DFT results

PdTe2O5 (C2/c), neutral O vacancy (site 1 of 3), 32-atom cell; HSE06; mean outward relaxation of the nearest neighbours around the defect -0.320 angstrom; maximum displacement of a host atom from its unrelaxed position 0.360 angstrom
La2RuIrP2O2 (P-4m2), neutral P-on-Ir antisite, 32-atom cell; r2SCAN; mean outward relaxation of the nearest neighbours around the defect 0.089 angstrom; maximum displacement of a host atom from its unrelaxed position 0.515 angstrom
KNa2Ag3P2 (No. 166), neutral vacant K site, supercell of 32 atoms; r2SCAN; mean outward relaxation of the nearest neighbours around the defect -0.125 angstrom; maximum displacement of a host atom from its unrelaxed position 0.455 angstrom
La4BiAs2Te (P2/m), neutral As vacancy (site 1 of 2), 32-atom cell; r2SCAN; mean outward relaxation of the nearest neighbours around the defect 0.080 angstrom; maximum displacement of a host atom from its unrelaxed position 0.085 angstrom
Hf2Zn3In (Fmmm), neutral Hf vacancy (next to 2 Hf, 4 In and 8 Zn), 36-atom cell; r2SCAN; mean outward relaxation of the nearest neighbours around the defect -0.007 angstrom; maximum displacement of a host atom from its unrelaxed position 0.194 angstrom
inverse spinel magnesium orthotitanate (No. 74), neutral vacant Mg site (4-fold site), supercell of 28 atoms; PBEsol; mean outward relaxation of the nearest neighbours around the defect 0.139 angstrom; maximum displacement of a host atom from its unrelaxed position 0.193 angstrom
Y6Al2N (No. 225), neutral vacant Al site, supercell of 36 atoms; r2SCAN; mean outward relaxation of the nearest neighbours around the defect 0.064 angstrom; maximum displacement of a host atom from its unrelaxed position 0.065 angstrom
YZr2Ga9 (No. 123), neutral vacant Ga site (site 3 of 4), supercell of 24 atoms; r2SCAN; mean outward relaxation of the nearest neighbours around the defect -0.071 angstrom; maximum displacement of a host atom from its unrelaxed position 0.262 angstrom
HfRh2Co (No. 123), neutral Hf-on-Co antisite, supercell of 32 atoms; r2SCAN; mean outward relaxation of the nearest neighbours around the defect 0.073 angstrom; maximum displacement of a host atom from its unrelaxed position 0.204 angstrom
Ta13W3 (No. 38), neutral vacant W site (next to 7 Ta and 1 W), supercell of 32 atoms; r2SCAN; mean outward relaxation of the nearest neighbours around the defect -0.094 angstrom; maximum displacement of a host atom from its unrelaxed position 0.132 angstrom
La2Ni3IrSn4 (P-4m2), neutral Sn vacancy (site 1 of 3), 30-atom cell; r2SCAN; mean outward relaxation of the nearest neighbours around the defect 0.023 angstrom; maximum displacement of a host atom from its unrelaxed position 0.073 angstrom
thortveitite (scandium disilicate), neutral vacant Sc site, supercell of 33 atoms; r2SCAN; mean outward relaxation of the nearest neighbours around the defect 0.410 angstrom; maximum displacement of a host atom from its unrelaxed position 0.738 angstrom
ordered PtS1.25Te0.75 (No. 6), neutral vacant S site (site 5 of 5), supercell of 24 atoms; r²SCAN+rVV10; mean outward relaxation of the nearest neighbours around the defect 0.047 angstrom; maximum displacement of a host atom from its unrelaxed position 0.131 angstrom
ordered Ga0.5Al0.5Sb (No. 21), neutral vacant Sb site (site 2 of 2), supercell of 24 atoms; r2SCAN; mean outward relaxation of the nearest neighbours around the defect -0.243 angstrom; maximum displacement of a host atom from its unrelaxed position 0.848 angstrom
HgFeC4N4S4 (No. 82), neutral C-on-N antisite, supercell of 28 atoms; PBEsol; mean outward relaxation of the nearest neighbours around the defect 0.008 angstrom; maximum displacement of a host atom from its unrelaxed position 0.243 angstrom
Y2Ni2Cu3 (No. 12), neutral vacant Cu site (6-fold site), supercell of 28 atoms; PBEsol; mean outward relaxation of the nearest neighbours around the defect -0.009 angstrom; maximum displacement of a host atom from its unrelaxed position 0.128 angstrom